Simulation summary

compound	symmetry	case	functional	remark	²⁹Si a<sub>iso</sub> [MHz]	axial component b of the ²⁹Si hyperfine tensor (A∥ = a + 2b) [MHz]
4H-SiC	P63mc	Be on Si's site next to Mg on Si's site, 4H polytype, charge -1, spin 1/2, on the hexagonal site of Si and the hexagonal site of Si, about C1 symmetry, nucleus: Si with 4 C at 1.84 to 1.91 Å, 1.87 Å from the atom with the most spin	DD-PBE0 on HSE06 geometries	may be spin-contaminated; the isotropic part lacks core polarization	26.7	-2.10